Computed values

ordered Si0.5Ge0.5 (Pmma), (100)-oriented surface, H-terminated 15.8 Å slab by PBE → electron affinity 3.66 eV
Zn2SSe (Cm), (010) surface, 9.7 Å film by r2SCAN → electron affinity 3.43 eV
ordered In0.75Ga0.25Se (Cm), atomically thin sheet, 2-layer by LDA (remark: doubtful) → electron affinity 4.82 eV
AgCuBr2 (R3m), (11-20)-oriented surface, slab thickness = 6.1 Å by PBE+D3(BJ) → electron affinity 4.02 eV
BeF2 (P6222), (10-11) surface, 10.0 Å film by HSE06 → electron affinity 2.12 eV
ScN, thin (001)-oriented layer, ~11 Å thick, outermost Sc replaced by In by PBEsol → electron affinity 3.93 eV
ordered InTe0.5Se0.5 (P3m1), atomically thin sheet, 3-layer by PBEsol+D3 (remark: doubtful) → electron affinity 4.82 eV
SnPtSe4 (P2/m), sheet, 2 layers by rev-vdW-DF2 → electron affinity 4.88 eV